Computed values

PET-MAD-S 1.6 (machine-learned potential) predicts that SbSe<sub>2</sub> (C2/m) (starting from the C2 structure) (remark: doubtful: it includes the strain energy of another functional's geometry) has an energy relative to the C2/m structure of 0.24 meV/atom.